DFT results

HfPtAl (space group P63/mmc) was studied in WC, where its density of states within about 0.2 eV of the Fermi level equals 0.765 states/eV per atom.
Ca2SnSe2S (space group No. 44) (biaxial ε_∥ = +2.25%, (001) plane) was studied in DFT (LDA), where its computed smallest direct gap equals 1.390 eV.
Within MACE-MPA-0+D3(BJ) (machine-learned potential), NaTaOCl4 (space group No. 5) (biaxial ε_∥ = -0.8%, (100) plane) (remark: without LO-TO splitting) is found to have a top optical phonon of 527 cm-1.
SnGeSi (space group P3m1) was studied in rVV10, where its computed band gap equals 0.00 eV.
YInSe2 (space group No. 166) was studied in SevenNet-l3i5 (machine-learned potential), where its lowest optical phonon at the zone centre (negative if imaginary) equals 33.59 cm⁻¹.
Hf2NbIrO8 (space group No. 35) was studied in PET-OMAD-S (machine-learned potential) (remark: without LO-TO splitting), where its top optical phonon equals 760 cm-1.
HfNb2Mo3 (space group Cmmm) was studied in mBEEF, where its density of states within about 0.2 eV of the Fermi level equals 0.861 states/eV per atom.
ZrHfSn (space group No. 129) was studied in DFT-PBEsol, where its lowest optical phonon at the zone centre (negative if imaginary) equals 77.88 cm⁻¹, its resistivity from phonons at 300 K (in the basal plane) equals 32.26 μΩ cm, its resistivity from phonons at 300 K (along c) equals 105.0 μΩ cm, its electron-phonon coupling constant λ equals 0.470 and its electrons' mean free path at 300 K equals 4.339 nm.